Simulation summary

α-quartz GeO2, -1% uniaxial strain along [0001] by DD-r2SCANH → calculated band gap 7.5 eV [experimental value: unstrained GeO2 (hexagonal, quartz type, P3121): band gap 6.6 eV]
Ni3RhPt4 (I4/mmm, tetragonal) by PBEsol+DMFT → calculated band gap 0.0 eV
Bi2Te3 (P-3m1, trigonal), -2% biaxial strain in the (0001) plane by r2SCAN+D3(BJ) → calculated band gap 1.0 eV [experimental value: unstrained Bi2Te3 (Sb2Te3 type): band gap 0.13 eV (single crystal, 290 K, indirect, nearly intrinsic crystal, optical transmission)]
Mg3Pd4Ga2 (P-3m1, trigonal), +2.4% biaxial strain in the (0001) plane, other dimensions held by r2SCAN → calculated band gap 0.0 eV
ordered Ag2Cd0.5Hg0.5SnS2Se2 (P1, triclinic), at 2 GPa by HSE06 → calculated band gap 0.9 eV
LuSe5 (Cmcm, orthorhombic) by HSE06+D3(BJ) → calculated band gap 0.0 eV
Si3Sn (Fm-3m) by HSE06 → calculated band gap 0.0 eV
Cd7Se5Te2 (R3m, rhombohedral) by GW (G0W0@r2SCAN) → calculated band gap 1.0 eV
CdPb4S4Se (R3m, rhombohedral) by HSE06 → calculated band gap 1.0 eV
TaOI3 (C2/m, monoclinic) by LDA → calculated band gap 0.9 eV
CoCuSn (I4mm, tetragonal), at 8 GPa by HSE06 → calculated band gap 0.0 eV
CdYCu4 (F-43m, cubic) by HSE06 → calculated band gap 0.0 eV